Calculated properties

Na2Cd3Te4 (P-43m); PBE0; calculated VBM–CBM gap: 2.62 eV